Computed values

At the RPBE//r2SCAN+rVV10 level, the reaction GeH3* + H* → GeH2* + H2(g) (elimination from an adsorbed fragment; the group's H leaves with the other site's H) at two neighbouring atoms of a step's edge (Si-GeH3 and Si-H) on otherwise H-terminated Si(001)-(2×1) with nonrebonded SB steps (A = 4.73 nm² per surface cell) (remark: not checked against measurements) shows an Ea of 2.20 eV and a reverse barrier from an intermediate of 0.25 eV.